First-principles data

Rh [Fm-3m], cleavage through a sheet of Nb on Rh sites in the (111) plane, 4.0 Nb per nm² or 1 per 4 primitive cells of the plane, neutral cell, cut between atomic planes 2.19 Å apart by PBEsol on rescaled r²SCAN geometries (remark: the same calculation in r2SCAN missed its lab check; may be of another magnetic state) => segregation energy per Nb atom from the bulk to the relaxed fracture surface (negative for an embrittler) 0.28 eV, relative change in relaxed W_sep vs. the pure crystal 3.7 %
hexagonal ruthenium [P6_3/mmc, no. 194], [2-1-13] tensile deformation with full transverse and shear relaxation by DFT (r2SCAN) (remark: not checked against measurements; approximate; only a few wavevectors were tested) => true stress at the onset of the first instability (soft phonon mode) 22.4 GPa, critical engineering tensile strain ε_c for the first lattice instability 5.2 %